Calculations on a free-standing 0.44 nm diameter [2-1-10] nanowire of Ru [P63/mmc] (3 atoms per repeat) with PBEsol on rescaled r2SCAN geometries yield a max. site magnetic moment of 0.77 μ_B, a lowest signed atom-resolved magnetic moment (positive along the largest moment) of 0.54 μ_B and a net total of the atom-resolved magnetic moments (3-atom cell) of 1.85 μ_B.